Task: estimate the GGA-PBEsol result for MgFeF6 [No. 148].
Answer: spin polarisation near the Fermi level 99.70 % and maximum local spin moment 3.287 μ_B